First-principles data

1. CrRh2Te4 (001) in C2/m, 5.9-Å-thick slab: GGA-PBEsol net magnetic moment μ 0.35 Bohr magnetons per atom
2. Mg6Sn5Bi in C2/m, antimony dopant on a tin site (site 3 of 3), substitution level 1/10: HSE06 average DOS within approximately ±0.4 eV of the Fermi level 0.379 states/eV per atom
3. TiNb2Ge6 (001) in C222, 20.3-Å-thick slab: r²SCAN nearest-neighbor distance averaged over all atoms 2.640 Å, film thickness (nucleus to nucleus) 18.30 Å, shortest interatomic distance 2.582 Å
4. GeSi5C5Sn in P3, B substituting for C (site 2 of 3), 1 in 30: MACE-MPA-0 (machine-learned potential) substitutional energy 0.21 eV
5. CdZn2S3 in Cm, silver dopant on a cadmium site (site 2 of 2), substitution level 1/6: HSE06 (remark: doubtful: it includes the strain energy of another functional's geometry) substitutional energy 2.37 eV
6. LaY2In3 in P4/mmm: HSE06 theoretical band gap Eg 0.00 eV
7. ordered Zr0.5Ti0.5As (11-20) in P63mc, 9.2-Å-thick slab: GAM (remark: doubtful: it includes the strain energy of another functional's geometry) surface energy γ 1.11 J/m²
8. TiCoGe in Pnma: LDA (remark: doubtful: it includes the strain energy of another functional's geometry) enthalpy of formation -0.70 eV/atom
9. BaScIrO6 in P312: r²SCAN cell length a 5.341 Å, lattice parameter c 5.678 Å, ρ_calc 5.569 g/cm³, nearest-neighbor distance averaged over all atoms 2.007 Å, shortest interatomic distance 1.898 Å
10. RaBiO2I in Cmcm, tellurium dopant on an iodine site, substitution level 1/8: SOGGA (remark: doubtful: differences from other cells or methods may come from unequal k-meshes, smearings or other settings) maximum atom-resolved spin moment 0.373 μ_B
11. FrRb2Br3 in P-3m1: r²SCAN cell length a 5.006 Å, lattice parameter c 12.39 Å
12. Zr6FeSi2 in P31m: HSE06 average DOS within approximately ±0.4 eV of the Fermi level 0.850 states/eV per atom
13. Rb2HfCl6, (10-11) film, about 12 Å thick ({111} on the underlying cubic axes), with Cs for the outermost Rb: HSE06 ionization potential 7.62 eV
14. Ti3RhZn2 in P4mm: HSE12s+SOC theoretical band gap Eg 0.00 eV
15. CdHgZn2Te4 in P-4m2: r²SCAN enthalpy of formation -0.46 eV/atom
16. Li2PbSnS2Se2 in C2: HSE06 theoretical widest DOS gap near the Fermi level EF 2.552 eV, theoretical highest occupied to lowest unoccupied eigenvalue gap 2.552 eV
17. GaAlPSb in P3m1, neutral gallium-on-phosphorus antisite (site 1 of 3), 48-atom cell, chemical potentials of the pure elements: LDA (remark: doubtful: it includes the strain energy of another functional's geometry) defect formation enthalpy ΔHf 1.88 eV
18. Mn3SnGe2 in P6/mmm, aluminum dopant on a tin site, substitution level 1/6: vdW-DF2 (remark: doubtful: it includes the strain energy of another functional's geometry) substitutional energy -0.57 eV
19. Ca2Ru3CoB4 in P-4m2, nitrogen dopant on a boron site (next to 4 Ru), substitution level 1/16: BEEF-vdW (remark: doubtful: it includes the strain energy of another functional's geometry) substitutional energy 0.56 eV
20. Pt2Cu (001) in I4/mmm, 16.7-Å-thick slab: r2SCAN+SOC E_vac − EF 5.71 eV
21. Ta2VRh in P42/mmc, titanium dopant on a tantalum site, substitution level 1/16: r2SCAN+SOC average DOS within approximately ±0.4 eV of the Fermi level 0.772 states/eV per atom
22. TaSnPtS6 in Cm, nanosheet, 2 ML: LDA theoretical band gap Eg 0.00 eV
23. AuGeP2 (110) in I-42d, 9.8-Å-thick slab: HSE06 theoretical band gap Eg 0.00 eV
24. La2ScTe2S2 (100) in I4/mmm, 7.2-Å-thick slab: r²SCAN surface energy γ 0.59 J/m²